Computed values

hexagonal Zn3Ni2PtZr3(10-10) in P-62m, 18.0-Å-thick slab by SevenNet-0 (machine-learned potential) -> surface energy 1.67 J/m2